Simulation summary

Calculations on an ultrathin sheet of MoSTe with GGA-PBEsol yield a mean 2D Young's modulus of 110.2 N/m.
With GGA-PBE, we obtain for an ultrathin sheet of ZnAl2P2I2 a mean 2D Young's modulus of 21.67 N/m.
Calculations on an ultrathin sheet of AlBN2 with PET-OMat-S (machine-learned potential) yield a mean 2D Young's modulus of 144.2 N/m.
Calculations on an ultrathin sheet of Al2TeSe with r²SCAN yield a mean 2D Young's modulus of 68.19 N/m.
With PET-MAD-S 1.6 (machine-learned potential), we obtain for an ultrathin sheet of SiGeC2 a mean 2D Young's modulus of 154.5 N/m.
Calculations on an ultrathin sheet of In3GaSe4 with MACE-MPA-0 (machine-learned potential) yield a mean 2D Young's modulus of 51.64 N/m and a ΔE_mix vs. isostructural 2D InSe and 2D GaSe of 9.623 meV atom⁻¹.
With SevenNet-0 (machine-learned potential), we obtain for a sheet of BN a mean 2D Young's modulus of 198.5 N/m.
With SevenNet-0 (machine-learned potential), we obtain for a sheet of Al4In2TeSe3S2 a mean 2D Young's modulus of 47.34 N/m.
Calculations on an ultrathin sheet of MgBr2 with PET-MAD-S 1.6 (machine-learned potential) yield a mean 2D Young's modulus of 34.22 N/m.
Calculations on a sheet of B6P5N with GGA-PBE yield a mean 2D Young's modulus of 145.7 N/m.
Calculations on an ultrathin sheet of GaSe with PET-MAD-S 1.6 (machine-learned potential) yield a mean 2D Young's modulus of 73.23 N/m.
With r²SCAN, we obtain for an ultrathin sheet of InSe a mean 2D Young's modulus of 53.08 N/m.